Simulation summary

When NbC (P63/mmc) is calculated with DFT (LDA), the DOS within ~0.2 eV of EF is 0.464 states/eV per atom and the ⟨vF⟩ is 5.814 10⁵ m/s.